{"formula": "zirconium boride", "sg": "P6/mmm", "case": "F trapped at a vacancy of B", "xc": "r2SCAN+rVV10 on rescaled r2SCAN geometries", "remark": "not checked against measurements", "log10 of the vacancies per host atom needed to trap half of the F (100 °C)": -46.0, "log10 of the vacancies per host atom needed to trap half of the F (400 °C)": -25.7, "log10 of the vacancies per host atom needed to trap half of the F (800 °C)": -16.4}